Relaxed structures from a DFT study of interstitial C near the interface of SiO2 on 4H-SiC(11-20)

They can include metastable forms and reference structures, such as a clean host or a free molecule. Learned potentials proposed many of the starting structures, and made any amorphous part.

A periodic cell (C161H8O114Si212), relaxed in HSE06:
495
Lattice="10.6618 10.0772 0 -10.6618 10.0772 0 0.455 0.5969 26.1351" pbc="T T T"
C -2.562 12.198 0.546
Si 6.305 7.73 0.635
C -4.25 9.514 0.609
Si -7.859 10.228 0.63
C 2.823 12.144 0.584
C -7.831 12.157 0.581
Si 1.019 2.639 0.734
C -4.334 4.412 0.684
Si 4.586 5.202 0.749
C -6.111 7.04 0.668
C 4.541 7.092 0.674
Si -4.332 7.609 0.66
C 6.352 9.683 0.691
Si 2.798 10.217 0.655
Si -2.549 10.286 0.726
Si 6.355 12.499 0.722
Si 4.581 15.213 0.706
C 0.935 4.531 0.776
Si -0.749 5.336 0.773
C -0.613 7.214 0.751
C -9.582 9.516 0.767
C 1.079 9.504 0.766
C 8.15 12.077 0.842
Si 1.011 12.702 0.774
Si -4.33 12.816 0.791
C 0.925 14.599 0.787
C -4.321 14.689 0.844
Si -0.744 15.437 0.807
C -0.608 17.304 0.772
Si 1.165 7.659 0.911
Si 8.116 10.201 0.877
Si 1.177 17.747 0.908
Si -3.427 5.127 2.244
C -3.406 7.042 2.195
C 7.253 7.153 2.21
Si -1.628 7.743 2.232
C -6.986 9.603 2.201
C -1.658 9.639 2.237
C 3.662 9.6 2.231
Si -5.213 10.217 2.16
Si 0.117 10.234 2.236
Si -6.964 12.74 2.188
Si 3.689 12.727 2.195
Si -1.648 12.808 2.151
C 3.69 14.607 2.239
Si 0.139 0.155 2.257
C 0.157 2.04 2.266
Si -1.597 2.702 2.293
C 3.684 4.549 2.252
C -1.629 4.591 2.268
Si 1.907 5.151 2.292
Si -6.94 7.692 2.254
Si 3.709 7.703 2.269
C 9.044 9.602 2.336
Si 5.437 10.2 2.268
C -5.2 12.11 2.266
C 0.112 12.122 2.269
C 5.433 12.072 2.275
C -1.64 14.705 2.287
Si 1.914 15.225 2.292
Si -3.417 15.33 2.319
Si -1.606 17.822 2.281
C 1.978 7.019 2.387
C 1.985 17.096 2.385
C -4.303 9.591 3.717
C -7.853 12.125 3.749
C 2.786 12.122 3.749
C -2.53 12.155 3.728
Si 1.035 2.666 3.8
C -4.314 4.542 3.787
C 1.016 4.549 3.822
Si -0.754 5.204 3.807
Si 4.577 5.193 3.794
C -6.05 7.078 3.778
C -0.753 7.102 3.786
C 4.611 7.092 3.788
Si -4.282 7.697 3.75
Si 1.029 7.707 3.833
Si 6.378 7.727 3.786
C -9.621 9.593 3.787
C 1.017 9.597 3.776
C 6.354 9.604 3.801
Si -7.851 10.231 3.758
Si 2.788 10.231 3.772
Si 8.131 10.243 3.829
Si -2.538 10.259 3.763
C 8.133 12.134 3.801
Si 1.009 12.744 3.802
Si 6.348 12.734 3.786
Si -4.309 12.757 3.787
C 1.022 14.623 3.824
C -4.311 14.652 3.821
Si -0.746 15.274 3.825
Si 4.578 15.255 3.777
C -0.738 17.164 3.816
Si 1.041 17.78 3.84
C 0.134 2.045 5.331
Si -1.641 2.678 5.336
C -1.642 4.566 5.333
C 3.688 4.563 5.325
Si -3.417 5.19 5.318
Si 1.913 5.192 5.342
C -3.409 7.087 5.301
C 7.259 7.091 5.323
Si -6.957 7.709 5.311
Si -1.641 7.721 5.317
Si 3.697 7.714 5.319
C -6.965 9.599 5.297
C -1.653 9.613 5.304
C 3.682 9.602 5.311
C 9.024 9.604 5.346
Si -10.521 10.231 5.327
Si -5.192 10.228 5.281
Si 0.126 10.234 5.317
Si 5.458 10.233 5.327
C -5.191 12.125 5.318
C 0.125 12.124 5.332
C 5.458 12.125 5.325
Si -6.969 12.749 5.297
Si 3.681 12.748 5.298
Si -1.647 12.757 5.3
C -1.642 14.642 5.343
C 3.691 14.637 5.317
Si -3.416 15.275 5.346
Si 1.917 15.267 5.343
Si -1.631 17.793 5.341
C 1.92 7.088 5.354
C 1.929 17.161 5.359
C -6.073 7.089 6.843
C 4.587 7.091 6.848
Si -4.3 7.715 6.837
C -4.308 9.604 6.829
Si -7.857 10.234 6.84
Si -2.535 10.239 6.843
Si 2.793 10.235 6.848
C -7.862 12.128 6.836
C -2.536 12.132 6.842
C 2.792 12.129 6.838
Si 1.023 2.676 6.867
C -4.306 4.566 6.856
C 1.024 4.565 6.874
Si -0.751 5.201 6.862
Si 4.581 5.196 6.859
C -0.748 7.097 6.853
Si 1.028 7.718 6.873
Si 6.361 7.718 6.854
C -9.633 9.604 6.862
C 1.017 9.606 6.856
C 6.352 9.606 6.86
Si 8.13 10.238 6.871
C 8.126 12.132 6.866
Si -4.31 12.753 6.858
Si 1.016 12.753 6.867
Si 6.349 12.754 6.861
C -4.307 14.642 6.872
C 1.026 14.64 6.875
Si -0.748 15.274 6.87
Si 4.582 15.272 6.851
C -0.74 17.168 6.87
Si 1.035 17.792 6.878
C 0.129 2.057 8.409
Si -1.647 2.683 8.399
C -1.639 4.571 8.392
C 3.691 4.566 8.393
Si -3.413 5.201 8.389
Si 1.917 5.199 8.405
C -3.409 7.095 8.375
C 1.921 7.095 8.401
C 7.255 7.095 8.387
Si -6.962 7.716 8.376
Si -1.636 7.722 8.386
Si 3.696 7.717 8.38
C -6.973 9.604 8.378
C -1.648 9.611 8.38
C 3.683 9.606 8.384
C 9.019 9.608 8.399
Si -5.199 10.237 8.374
Si 0.127 10.241 8.393
Si 5.459 10.239 8.392
C -5.202 12.131 8.393
C 0.125 12.134 8.407
C 5.457 12.133 8.397
Si -6.978 12.754 8.376
Si -1.649 12.758 8.387
Si 3.681 12.755 8.376
C -1.639 14.646 8.396
C 3.693 14.643 8.388
Si -3.413 15.277 8.4
Si 1.919 15.276 8.405
C 1.925 17.171 8.405
Si -1.633 17.797 8.398
Si 0.133 20.318 8.398
C -4.3 4.571 9.928
C 1.031 4.572 9.943
Si -0.743 5.205 9.92
Si 4.586 5.198 9.927
C -6.066 7.092 9.898
C -0.737 7.099 9.917
C 4.594 7.092 9.901
Si -4.293 7.722 9.909
Si 1.034 7.725 9.931
Si 6.368 7.722 9.918
C -9.645 9.615 9.935
C -4.315 9.611 9.913
C 1.013 9.616 9.931
C 6.347 9.612 9.926
Si -7.869 10.237 9.916
Si -2.54 10.242 9.915
Si 2.79 10.238 9.919
Si 8.124 10.242 9.928
C -7.873 12.129 9.903
C -2.543 12.136 9.923
C 2.786 12.13 9.903
C 8.119 12.137 9.932
Si -4.318 12.758 9.936
Si 1.013 12.761 9.95
Si 6.344 12.76 9.938
C -4.301 14.647 9.935
C 1.031 14.648 9.942
Si -0.743 15.28 9.924
Si 4.587 15.276 9.922
C -0.734 17.174 9.926
Si 1.036 17.801 9.935
Si 1.015 2.684 9.951
C -3.379 7.102 11.435
C 7.284 7.102 11.443
Si -6.955 7.71 11.425
Si 3.706 7.71 11.427
C -1.655 9.62 11.448
Si -5.22 10.249 11.448
Si -6.994 12.754 11.432
Si 3.668 12.755 11.431
C 0.111 2.078 11.511
Si -1.659 2.689 11.463
C -1.626 4.577 11.451
C 3.697 4.559 11.46
Si -3.403 5.205 11.458
Si 1.932 5.207 11.475
C 1.932 7.101 11.458
Si -1.609 7.733 11.453
C -6.982 9.6 11.453
C 3.679 9.6 11.454
C 9.009 9.619 11.458
Si 5.442 10.25 11.456
Si 0.119 10.256 11.469
C -5.218 12.141 11.477
C 5.443 12.142 11.479
C 0.109 12.155 11.508
Si -1.66 12.765 11.458
C 3.698 14.637 11.454
C -1.627 14.653 11.453
Si -3.403 15.282 11.463
Si 1.932 15.284 11.474
C 1.933 17.178 11.461
Si -1.608 17.81 11.46
Si 0.122 20.333 11.474
C -6.01 7.036 12.894
C 4.653 7.035 12.896
Si -4.277 7.74 12.944
C -7.928 12.112 12.909
C 2.732 12.111 12.906
C -4.283 4.571 13.01
C 1.082 4.623 13.046
Si -0.71 5.233 12.962
Si 4.599 5.159 13.001
C -0.704 7.114 12.993
Si 1.076 7.745 13.006
Si 6.386 7.74 12.951
C -4.358 9.63 12.978
C 0.999 9.62 13.001
C 6.305 9.631 12.986
Si -7.896 10.232 12.985
Si -2.58 10.227 12.978
Si 2.765 10.232 12.984
Si 8.084 10.228 12.985
C -2.58 12.124 12.987
C 8.082 12.125 12.991
Si -4.333 12.764 13.031
Si 6.329 12.765 13.032
C -4.282 14.647 13.014
C 1.082 14.699 13.044
Si 4.599 15.236 12.995
Si -0.709 15.309 12.963
C -0.704 17.19 13
Si 1.077 17.822 13.011
C 1 19.698 13.006
Si 1.016 2.725 13.059
Si 1.016 12.801 13.056
Si -1.686 2.737 14.432
Si -6.801 7.686 14.391
Si 3.862 7.687 14.391
Si -7.094 12.676 14.429
Si 3.567 12.675 14.425
Si -1.685 12.812 14.43
C -1.626 4.616 14.467
Si -3.377 5.306 14.486
C -3.398 7.166 14.489
C 2.079 7.213 14.527
C 7.263 7.165 14.498
Si -1.639 7.705 14.514
C -6.948 9.528 14.481
C 3.715 9.529 14.479
C -1.675 9.56 14.456
C 8.989 9.56 14.463
Si 0.033 10.223 14.498
Si 10.696 10.223 14.503
C -1.624 14.692 14.468
Si -3.374 15.383 14.488
C 2.078 17.289 14.533
Si -1.639 17.782 14.52
C 0.058 2.044 14.585
C 3.725 4.501 14.584
Si 1.994 5.332 14.591
Si -5.219 10.228 14.565
Si 5.444 10.227 14.571
C -5.307 12.124 14.557
C 0.059 12.12 14.582
C 5.355 12.125 14.56
C 3.723 14.578 14.572
Si 1.994 15.408 14.589
H -2.167 9.936 15.359
H 8.498 9.936 15.368
H -7.786 12.165 15.628
H 2.874 12.169 15.625
O -5.897 7.276 15.724
O 4.762 7.276 15.727
O -4.234 5.015 15.845
O 0.961 5.068 15.816
O -0.96 6.93 15.837
O -7.602 9.483 15.79
O -4.459 9.478 15.815
O 0.56 9.475 15.847
O 3.058 9.489 15.785
O 6.2 9.475 15.823
O -4.225 15.088 15.848
O 0.962 15.143 15.815
O -0.96 17.005 15.841
Si -0.644 5.324 15.899
Si 1.784 8.422 15.949
O -5.186 12.773 15.853
O 5.469 12.778 15.854
Si -0.643 15.399 15.899
O 0.564 19.554 15.852
O 0.331 2.445 15.971
Si -4.364 7.835 15.957
Si 6.295 7.831 15.967
O -2.205 12.424 15.953
O 8.452 12.428 15.952
O 0.335 12.521 15.967
Si -5.667 14.361 15.98
Si 4.985 14.367 15.969
Si 1.783 18.496 15.96
Si -0.979 2.823 16.925
Si -0.973 12.898 16.922
O -1.061 4.44 17.202
O -1.058 14.515 17.202
O 1.662 7.646 17.347
O 4.38 4.619 17.419
O -3.717 7.524 17.413
O 6.934 7.514 17.428
O 4.335 14.701 17.395
O 1.64 17.726 17.362
O -0.986 2.093 18.327
O -0.967 12.172 18.327
Si 1.691 7.869 18.942
Si -3.518 8.162 18.9
Si 7.141 8.152 18.916
O -2.09 8.935 18.981
O 8.574 8.914 18.99
Si -6.107 14.422 18.992
Si 4.53 14.407 18.96
Si 1.688 17.901 18.964
O -4.843 9.064 19.131
O 5.826 9.069 19.138
O -7.409 8.097 19.248
O 3.254 8.135 19.247
O 0.587 8.999 19.304
O -6.595 12.94 19.311
O 3.943 12.965 19.295
O 6.1 14.439 19.31
O -4.561 14.533 19.418
O 0.572 18.997 19.389
O -6.934 10.485 19.618
O 3.771 10.515 19.657
O 3.681 5.386 19.833
O 1.349 6.556 19.831
O 1.376 16.568 19.839
Si -1.357 2.162 19.892
Si -6.28 9.061 19.862
Si 4.394 9.075 19.875
Si -1.353 12.265 19.888
O 3.742 15.474 19.852
Si -0.854 9.285 19.989
Si -0.876 19.331 20.03
O -3.476 7.111 20.112
O 7.755 12.594 20.119
O -2.89 12.659 20.104
O 1.75 2.065 20.211
O 7.175 7.126 20.152
Si -7.325 11.877 20.246
Si 3.29 11.884 20.265
O 1.693 12.07 20.268
O -1.026 10.81 20.458
O 9.666 10.794 20.452
Si 6.862 13.837 20.602
O -0.484 3.239 20.708
O -0.483 13.348 20.705
Si -3.777 13.872 20.671
Si 2.425 5.773 20.763
Si 2.466 15.813 20.777
Si 1.006 3.027 21.272
O -2.924 4.92 21.284
Si 0.985 13.09 21.303
O 1.725 4.465 21.369
O -0.896 8.491 21.384
O -6.087 8.688 21.421
O 4.586 8.695 21.432
O 1.781 14.489 21.381
O -2.92 15.034 21.383
O -1.022 18.596 21.451
Si -3.484 6.405 21.562
Si -3.522 16.511 21.609
O 5.769 13.426 21.699
O -6.907 11.909 21.801
O 3.693 11.96 21.828
O -4.807 13.352 21.775
O 2.985 6.671 21.993
O 3.022 16.709 22.009
O -4.996 6.413 22.146
O 5.609 6.386 22.145
Si -6.258 7.399 22.38
Si 4.376 7.403 22.383
Si 4.995 12.4 22.649
O 1.095 2.337 22.744
O -2.537 7.08 22.672
Si -5.623 12.31 22.673
Si -1.644 8.41 22.804
O 0.965 12.414 22.782
O -2.671 17.246 22.765
Si -1.752 18.569 22.887
O -4.735 11.016 22.985
O 5.932 11.147 22.977
O -2.633 9.63 23.144
O 7.984 9.75 23.293
O 8.213 12.365 23.445
O -0.419 4.061 23.735
O -6.271 7.889 23.914
O 4.375 7.898 23.918
Si -3.457 10.764 23.939
Si 7.28 11.093 23.891
O -0.518 8.302 23.969
O -2.592 12.136 23.968
O -0.588 18.414 24.009
Si 0.964 3.264 24.064
O -6.067 12.976 24.063
O 4.582 13.068 24.057
O -0.635 13.878 24.092
Si -1.888 3.584 24.232
O -3.01 4.78 24.163
Si 0.829 13.215 24.174
O 2.34 4.105 24.287
O 2.203 14.087 24.338
O -3.075 14.674 24.474
Si -2.032 13.412 24.786
Si 3.692 3.681 25.128
Si 3.605 13.758 25.126
Si -2.894 5.79 25.446
Si -6.705 8.328 25.393
Si 3.939 8.328 25.398
Si -0.356 8.976 25.42
O -4.173 10.473 25.392
H 5.471 11.311 25.403
O 0.828 2.555 25.515
O -3.26 7.398 25.466
O 7.426 7.453 25.49
O -6.783 9.964 25.509
O 3.886 9.972 25.512
O -1.504 10.115 25.546
O 4.249 15.189 25.54
Si -2.904 15.909 25.541
Si -0.374 19.079 25.456
O 4.364 5.102 25.558
O 0.973 9.948 25.559
O 9.141 10.131 25.645
O 0.756 12.522 25.639
O 0.957 20.046 25.565
O -1.287 5.735 25.652
O 2.455 7.735 25.722
C 6.516 11.354 25.684
O -1.297 15.76 25.711
O 2.464 17.818 25.722
O -1.605 3.139 25.753
H -4.639 12.982 25.755
H 1.922 5.527 26.044
H 1.903 15.599 26.052

A periodic cell (C161H8O114Si212, charge -1, net moment 1 μB), relaxed in HSE06:
495
Lattice="10.6618 10.0772 0 -10.6618 10.0772 0 0.455 0.5969 26.1351" pbc="T T T"
C -6.101 7.033 0.641
Si -4.308 7.572 0.639
C -4.243 9.491 0.597
Si -7.886 10.224 0.631
C -7.904 12.147 0.559
C 2.82 12.132 0.583
C -2.57 12.199 0.55
Si 0.944 2.65 0.727
C -4.344 4.371 0.651
Si 4.558 5.186 0.744
C 4.526 7.075 0.679
C -0.642 7.181 0.723
Si 6.293 7.716 0.656
C 6.327 9.646 0.749
Si 2.788 10.204 0.66
Si -2.551 10.281 0.722
Si 6.376 12.455 0.675
Si 4.582 15.202 0.691
C 0.926 4.533 0.807
Si -0.768 5.297 0.781
C -9.603 9.509 0.78
C 1.067 9.481 0.77
Si 1.01 12.688 0.768
Si -4.344 12.809 0.78
C 0.921 14.585 0.79
C -4.342 14.681 0.843
Si -0.745 15.422 0.817
C -0.6 17.281 0.782
Si 1.145 7.633 0.903
Si 8.1 10.168 0.913
Si 1.177 17.738 0.911
C 8.102 11.99 0.995
Si -5.219 10.2 2.147
Si -3.437 5.101 2.228
C -3.414 7.021 2.196
C 7.25 7.134 2.221
Si -6.934 7.682 2.238
Si -1.64 7.723 2.221
C -6.995 9.595 2.196
C -1.664 9.623 2.234
C 3.65 9.59 2.24
Si 0.109 10.221 2.236
Si -6.998 12.727 2.173
Si 3.697 12.717 2.188
Si -1.654 12.798 2.152
C 3.693 14.6 2.235
Si 0.128 0.143 2.272
C 0.146 2.028 2.283
Si -1.597 2.692 2.307
C 3.67 4.535 2.255
C -1.638 4.578 2.291
Si 1.897 5.144 2.305
Si 3.696 7.694 2.271
Si 5.427 10.192 2.295
C -5.224 12.096 2.25
C 0.107 12.109 2.266
C 5.442 12.063 2.273
C -1.647 14.692 2.294
Si 1.916 15.214 2.289
Si -3.428 15.315 2.32
Si -1.605 17.802 2.289
C 1.965 7.011 2.388
C 9.045 9.575 2.362
C 1.991 17.086 2.383
Si -4.285 7.684 3.745
C -4.31 9.58 3.711
C -7.861 12.113 3.749
C -2.54 12.143 3.726
C 2.786 12.114 3.748
Si 1.028 2.656 3.807
C -4.318 4.53 3.783
C 1.009 4.539 3.834
Si -0.762 5.195 3.817
Si 4.569 5.18 3.792
C -6.053 7.069 3.772
C -0.759 7.094 3.782
C 4.603 7.08 3.789
Si 1.022 7.7 3.833
Si 6.374 7.716 3.791
C -9.622 9.582 3.795
C 1.01 9.589 3.78
C 6.35 9.592 3.822
Si -7.855 10.219 3.757
Si -2.545 10.246 3.759
Si 2.781 10.223 3.775
Si 8.128 10.234 3.842
C 8.131 12.127 3.831
Si -4.323 12.743 3.777
Si 1.008 12.733 3.798
Si 6.345 12.721 3.786
C -4.319 14.638 3.822
C 1.021 14.612 3.823
Si 4.576 15.244 3.773
Si -0.748 15.261 3.828
C -0.736 17.148 3.823
Si 1.043 17.769 3.839
C 0.132 2.036 5.34
C -1.645 4.559 5.345
C 3.684 4.554 5.327
Si -3.421 5.181 5.314
Si 1.909 5.184 5.347
C -3.412 7.078 5.301
C 7.257 7.08 5.327
Si -6.958 7.699 5.307
Si -1.645 7.713 5.314
Si 3.693 7.706 5.32
C -6.967 9.589 5.297
C -1.658 9.605 5.303
C 3.677 9.595 5.316
Si -10.523 10.221 5.333
Si -5.195 10.217 5.277
Si 0.121 10.226 5.317
Si 5.454 10.225 5.338
C -5.196 12.115 5.314
C 0.121 12.116 5.331
C 5.454 12.116 5.33
Si -6.973 12.74 5.294
Si -1.653 12.747 5.297
Si 3.679 12.739 5.299
C -1.645 14.63 5.345
C 3.689 14.629 5.318
Si -3.42 15.263 5.345
Si 1.916 15.257 5.343
Si -1.632 17.782 5.345
Si -1.643 2.671 5.352
C 1.916 7.08 5.356
C 9.023 9.593 5.358
C 1.929 17.151 5.36
C -6.074 7.081 6.842
C 4.585 7.084 6.85
Si -4.302 7.706 6.836
C -4.31 9.596 6.827
Si -7.858 10.225 6.84
Si -2.538 10.232 6.842
C -7.863 12.121 6.836
C -2.538 12.124 6.843
C 2.79 12.123 6.841
Si 1.022 2.669 6.869
C -4.308 4.558 6.857
C 1.022 4.558 6.879
Si -0.753 5.196 6.867
Si 4.579 5.189 6.859
C -0.75 7.092 6.853
Si 1.025 7.712 6.873
Si 6.36 7.71 6.857
C -9.633 9.595 6.866
C 1.013 9.601 6.858
C 6.35 9.598 6.869
Si 2.79 10.229 6.85
Si 8.128 10.23 6.878
C 8.123 12.124 6.878
Si -4.313 12.745 6.854
Si 1.014 12.746 6.866
Si 6.346 12.747 6.863
C -4.309 14.634 6.873
C 1.025 14.633 6.876
Si -0.749 15.265 6.871
Si 4.58 15.264 6.852
C -0.741 17.159 6.874
Si 1.035 17.783 6.879
C 0.128 2.051 8.409
Si -1.648 2.677 8.405
C -1.64 4.566 8.397
C 3.691 4.561 8.394
Si -3.415 5.195 8.389
Si 1.917 5.195 8.406
C -3.41 7.09 8.374
C 1.92 7.091 8.402
C 7.255 7.088 8.389
Si -6.962 7.709 8.376
Si -1.637 7.717 8.386
Si 3.696 7.713 8.381
C -6.973 9.598 8.378
C -1.65 9.605 8.381
C 3.681 9.601 8.387
C 9.019 9.602 8.404
Si -5.199 10.23 8.371
Si 0.125 10.236 8.394
Si 5.457 10.233 8.397
C -5.201 12.125 8.392
C 0.125 12.129 8.41
C 5.455 12.128 8.402
Si -6.978 12.748 8.374
Si 3.679 12.749 8.38
Si -1.649 12.752 8.387
C -1.639 14.639 8.398
C 3.693 14.637 8.392
Si -3.413 15.271 8.4
Si 1.919 15.269 8.407
C 1.926 17.164 8.406
Si -1.632 17.79 8.4
Si 0.133 20.311 8.399
Si 1.016 2.68 9.946
C -4.3 4.567 9.93
C 1.032 4.568 9.943
Si -0.743 5.201 9.923
Si 4.588 5.195 9.926
C -6.066 7.087 9.9
C -0.737 7.096 9.918
C 4.595 7.089 9.902
Si -4.293 7.717 9.909
Si 1.034 7.722 9.932
Si 6.369 7.718 9.92
C -9.643 9.609 9.933
C -4.314 9.607 9.91
C 1.012 9.614 9.933
C 6.347 9.608 9.93
Si -7.867 10.232 9.915
Si -2.539 10.238 9.915
Si 2.789 10.235 9.922
Si 8.124 10.238 9.93
C -7.872 12.125 9.9
C -2.542 12.132 9.924
C 2.786 12.127 9.909
C 8.118 12.133 9.935
Si -4.316 12.754 9.934
Si 6.343 12.756 9.941
C -4.299 14.643 9.935
C 1.033 14.644 9.947
Si -0.741 15.275 9.926
Si 4.587 15.271 9.928
C -0.733 17.169 9.928
Si 1.038 17.795 9.936
Si 1.013 12.757 9.953
C -3.378 7.099 11.435
C 7.286 7.099 11.444
Si -6.952 7.706 11.429
Si 3.708 7.709 11.429
C -1.654 9.617 11.449
Si -5.218 10.246 11.444
Si -6.99 12.752 11.428
Si 3.668 12.753 11.439
C 0.112 2.074 11.498
Si -1.659 2.686 11.463
C -1.625 4.574 11.452
C 3.7 4.558 11.459
Si -3.403 5.202 11.46
Si 1.934 5.207 11.474
C 1.934 7.1 11.456
Si -1.608 7.73 11.455
C -6.98 9.597 11.45
C 3.678 9.6 11.457
C 9.01 9.616 11.458
Si 5.442 10.248 11.459
Si 0.121 10.254 11.473
C -5.215 12.138 11.473
C 5.443 12.14 11.482
C 0.112 12.153 11.513
Si -1.658 12.762 11.46
C -1.624 14.65 11.455
C 3.701 14.635 11.466
Si -3.401 15.28 11.463
Si 1.935 15.28 11.481
C 1.936 17.174 11.463
Si -1.606 17.807 11.461
Si 0.123 20.329 11.468
C -6.009 7.035 12.899
C 4.655 7.034 12.896
Si -4.275 7.738 12.945
C -7.924 12.111 12.902
C 2.737 12.114 12.919
Si 1.021 2.724 13.037
C -4.28 4.571 13.012
C 1.087 4.622 13.041
Si -0.706 5.231 12.963
Si 4.602 5.158 13.002
C -0.701 7.113 12.994
Si 1.079 7.745 13.007
Si 6.388 7.74 12.953
C -4.356 9.629 12.972
C 1.001 9.621 13.004
C 6.305 9.63 12.985
Si -7.895 10.232 12.981
Si -2.578 10.225 12.979
Si 2.767 10.235 12.989
Si 8.083 10.228 12.985
C -2.578 12.122 12.988
C 8.082 12.123 12.988
Si -4.331 12.764 13.028
Si 6.331 12.766 13.036
C -4.28 14.647 13.013
Si 4.601 15.234 13.015
Si -0.705 15.307 12.966
C -0.701 17.189 13
Si 1.081 17.819 13.013
C 1.004 19.693 12.995
Si 1.019 12.801 13.065
C 1.087 14.699 13.052
Si -1.676 2.736 14.424
Si -6.799 7.69 14.398
Si 3.866 7.689 14.392
Si -7.093 12.677 14.425
Si 3.575 12.683 14.444
Si -1.685 12.812 14.432
C 0.07 2.048 14.544
C -1.62 4.615 14.465
Si -3.371 5.305 14.488
C -3.395 7.166 14.488
C 2.084 7.214 14.523
C 7.265 7.167 14.499
Si -1.636 7.7 14.517
C -6.948 9.531 14.477
C 3.719 9.53 14.479
C -1.672 9.557 14.456
C 8.991 9.561 14.458
Si 0.035 10.221 14.502
Si 10.698 10.229 14.483
C -1.621 14.692 14.468
Si -3.37 15.384 14.487
C 2.08 17.293 14.539
Si -1.637 17.784 14.519
C 3.729 4.501 14.585
Si 1.998 5.333 14.589
Si -5.22 10.232 14.555
Si 5.446 10.232 14.571
C -5.306 12.127 14.55
C 0.058 12.119 14.589
C 5.361 12.129 14.565
C 3.734 14.581 14.608
Si 2.002 15.41 14.605
H -2.165 9.933 15.36
H 8.509 9.941 15.366
H -7.78 12.16 15.623
H 2.881 12.161 15.637
O -5.889 7.289 15.727
O 4.767 7.278 15.726
O -4.216 5.014 15.846
O 0.969 5.08 15.814
O -0.96 6.923 15.838
O -7.597 9.489 15.788
O -4.452 9.491 15.797
O 0.564 9.469 15.848
O 3.061 9.487 15.784
O 6.203 9.481 15.819
O -5.184 12.771 15.848
O -4.22 15.086 15.846
O 0.961 15.144 15.822
O -0.96 17.008 15.84
O 0.568 19.575 15.835
O 0.373 2.465 15.907
Si -0.641 5.314 15.904
O 8.494 12.404 15.944
O 5.489 12.769 15.86
Si -0.643 15.402 15.903
Si -4.356 7.848 15.955
Si 6.299 7.84 15.972
Si 1.789 8.417 15.951
O -2.212 12.428 15.951
O 0.326 12.521 15.975
Si -5.662 14.36 15.983
Si 5.011 14.358 16.028
Si 1.78 18.512 15.961
Si -0.92 2.796 16.903
Si -0.985 12.903 16.928
O -1.036 4.411 17.193
O -1.068 14.519 17.201
O 1.675 7.635 17.344
O 4.401 4.621 17.426
O 6.933 7.539 17.434
O -3.692 7.58 17.408
O 1.604 17.762 17.364
O 4.431 14.688 17.471
O -0.799 2.01 18.26
O -1 12.182 18.333
Si 1.702 7.856 18.942
Si 7.134 8.193 18.921
Si -3.543 8.328 18.854
O -2.087 9.065 18.924
O 8.564 8.953 18.999
O -4.896 9.219 18.974
Si -6.085 14.438 19.004
Si 1.66 17.958 18.968
O 5.812 9.102 19.141
Si 4.678 14.435 19.066
O -7.421 8.125 19.22
O 3.264 8.127 19.245
O 0.586 8.978 19.289
O 4.186 12.928 19.331
O -6.636 12.986 19.337
O -4.531 14.498 19.416
O 0.559 19.076 19.388
O -6.987 10.526 19.547
O 6.186 14.641 19.476
O 3.691 10.504 19.679
O 7.801 12.839 19.665
Si -1.352 2.256 19.775
O 3.742 5.439 19.838
O 1.372 6.538 19.828
Si -6.292 9.122 19.785
O 3.662 15.416 19.848
O 1.342 16.625 19.831
Si 4.378 9.096 19.881
Si -1.318 12.282 19.911
Si -0.848 9.313 19.964
Si -0.893 19.434 20.031
O 7.162 7.144 20.139
O 1.732 2.021 20.247
O -3.588 7.455 20.175
Si -7.348 11.887 20.244
O -2.853 12.658 20.185
Si 3.422 11.933 20.3
O 1.838 12.24 20.281
O 9.576 10.893 20.44
O -0.401 3.338 20.518
O -0.936 10.837 20.468
O -0.432 13.38 20.677
Si -3.76 13.881 20.702
Si 2.46 5.771 20.761
Si 7.116 13.909 20.751
Si 2.439 15.868 20.77
O -2.815 5.256 21.131
Si 0.991 3.047 21.244
O -0.933 8.493 21.345
O -6.066 8.769 21.348
Si 1.031 13.17 21.311
O 1.811 4.437 21.36
O 4.589 8.709 21.438
O -2.919 15.066 21.395
Si -3.545 6.593 21.526
O 1.717 14.614 21.481
O -1.006 18.697 21.458
Si -3.516 16.55 21.605
O 5.736 13.633 21.657
O -6.901 11.887 21.79
O -4.815 13.378 21.794
O 3.858 11.926 21.857
O 2.992 6.678 21.998
O 8.114 13.185 22.006
O 2.987 16.832 21.956
O -5.049 6.483 22.118
O 5.62 6.406 22.153
Si -6.283 7.491 22.326
Si 4.381 7.416 22.383
Si 5.129 12.542 22.638
O 0.979 2.378 22.739
O -2.667 7.245 22.718
Si -5.644 12.329 22.674
O -2.67 17.32 22.74
Si -1.662 8.479 22.78
O 0.98 12.437 22.768
Si -1.736 18.635 22.889
O -4.751 11.046 23.009
O 6.188 11.406 23.014
O -2.562 9.767 23.106
O 8.041 9.824 23.341
Si -2.056 3.647 23.405
O -0.512 4.178 23.588
O 4.374 7.897 23.924
O -6.302 7.973 23.87
O -0.528 8.322 23.94
Si -3.455 10.809 23.937
Si 0.795 3.33 24.045
O -2.616 12.188 23.984
O -6.136 13.002 24.045
O -0.576 18.407 24.012
O -3.048 4.802 24.058
Si 7.394 11.146 24.069
O 4.615 13.113 24.069
O -0.628 13.89 24.099
Si 0.833 13.216 24.17
O 2.23 4.086 24.311
O 8.49 12.342 24.273
O 2.202 14.085 24.35
O -3.078 14.698 24.469
Si -2.028 13.444 24.796
Si 3.607 3.682 25.114
Si 3.61 13.76 25.122
Si -2.872 5.692 25.402
Si -6.708 8.343 25.372
Si 3.927 8.313 25.402
Si -0.367 8.969 25.402
O -4.163 10.457 25.382
H 5.427 11.235 25.448
O 0.56 2.709 25.542
O -3.179 7.327 25.498
O 7.413 7.453 25.501
O -6.791 9.978 25.515
O 3.858 9.952 25.517
O -1.497 10.122 25.543
O 4.208 15.207 25.548
Si -0.383 19.053 25.468
O 4.307 5.089 25.565
O 0.97 9.926 25.559
O 0.753 12.51 25.632
Si -2.918 15.916 25.551
O 0.911 20.075 25.587
O -1.288 5.502 25.697
O 2.444 7.709 25.721
O 9.078 10.024 25.704
H -4.649 12.981 25.738
O -1.312 15.75 25.73
O 2.461 17.833 25.715
C 6.463 11.287 25.75
H 1.902 5.523 26.066
H 1.895 15.587 26.054
